Computed values

Q: What does r2SCAN give for TmIr3B2 (P6/mmm)?
A: The lightness (L*) is 80, the colour parameter a* is -3, the colour coordinate b* is 9 and the C* (CIELAB color) is 9.